Calculated properties

1. 3R-niobium disulfide, Sb-for-Nb substitution, 8.33% Sb-doped: r2SCAN+D3(BJ) density of states within about 0.4 eV of the Fermi level 0.476 states/eV per atom
2. AlMnO2Cl2 [Pmm2]: rVV10 density of states within about 0.4 eV of the Fermi level 0.237 states/eV per atom, spin polarisation near the Fermi level 94.60 %, highest zone-centre vibration of the computed cell 693.8 cm⁻¹, largest spin moment on one atom 3.196 μB